Calculated properties

According to r²SCAN+rVV10, a TbAs(100)/Y₂SiO₅(10-1) stack (remark: this method failed a lab check: work of separation) has a work of separation of 1.00 J/m².

According to r²SCAN+rVV10, an YPt₂(100)/fcc Co(100) stack has a work of separation of 3.31 J/m², a shortest distance across of 2.50 Å and a contact potential of -0.05 eV.

According to r²SCAN+rVV10, an AgScO₂(0001)/BeSiN₂(100) stack has a work of separation of 1.53 J/m², a shortest distance across of 2.11 Å and an interface dipole of -0.62 eV.

At the r²SCAN+rVV10 level, a film of Al₃Sc(111) on berlinite-type GaPO₄(01−12) (remark: this method failed its lab check) shows a work of separation of 1.14 J/m², a work of adhesion (at most twice the metal's surface energy) of 1.14 J/m² and a contact angle of 104 degrees.